First-principles data

CsAgZrS3 (space group P21/m)
functional: r2SCAN+rVV10
conduction-band effective mass: 0.97 m₀

ZrY3Li3O8 (space group C222, #21)
functional: r²SCAN
conduction-band effective mass: 0.84 m₀